[PET-OMat-S (machine-learned potential)] V2Ir3Al (space group P4/mmm), Cd substituting for Al, 1 in 4: energy of substitution = 2.79 eV
[PBEsol] Ni4Rh3, slab model of the (001) surface, film thickness ~12 Å, {100}-oriented with respect to the parent cubic axes: spin polarisation near the Fermi level = -28.21 %, highest spin magnetic moment among all atomic sites = 0.747 μ_B
[PBEsol] trigonal Ag2CoCu3 (space group P-3m1, no. 164): formation energy from the elements = 0.19 eV atom⁻¹
[PET-OMAD-S (machine-learned potential)] tetragonal Ga2ScZn2 (space group I4/mmm, no. 139), aluminum incorporated on the gallium sublattice, 1 out of 10: energy of substitution = 0.33 eV
[HSE06] monoclinic Al3As6GaIn6P4 (space group Pm, no. 6): ρ_calc = 4.690 g/cm3, mean nearest-neighbour distance = 2.497 Å, length of lattice vector a = 7.153 Å, lattice parameter b = 4.131 Å, lattice parameter c = 17.10 Å, conventional unit cell angle β = 98.01 deg
[vdW-DF-cx] triclinic FeNbS6Ta (space group P1, no. 1): theoretical bandgap energy = 1.13 eV
[PET-OMat-S (machine-learned potential)] tetragonal AgCa3Mg2 (space group P4/mmm, no. 123), manganese incorporated on the magnesium sublattice, 1 out of 8: energy of substitution = 1.25 eV
[HSE06] tetragonal AlGa4Mn (space group I4/mcm, no. 140), neutral hydrogen interstitial defect, 24-atom cell, μi = μi(pure element) (remark: doubtful: it includes the strain energy of another functional's geometry): E_form = 0.85 eV
[PBEsol] rhombohedral C2TiV2(11-20) surface (space group R-3m, no. 166), 8.8 Å thick film: density of electronic states g(E) within roughly 0.2 eV on either side of the Fermi level = 0.605 states/eV per atom
[HSE06] rhombohedral Mg2Pb2S5Sn(11-20) surface (space group R-3m, no. 166), 7.9 Å thick film: theoretical bandgap energy = 2.27 eV
[LDA] tetragonal K2Na2SeTe (space group P4mm, no. 99), silver incorporated on the sodium sublattice, 1 out of 8: theoretical largest gap near EF = 1.386 eV, theoretical occupied-unoccupied gap = 1.386 eV
[v2-sregTM] K2NiF4-type O4RuSr2(001) surface, 19.0 Å thick film: density of electronic states g(E) within roughly 0.2 eV on either side of the Fermi level = 0.520 states/eV per atom